DFT results

trigonal Hg₈S₃SeTe₄ in No. 156 by LC-ωPBE => computed smallest direct gap 3.925 eV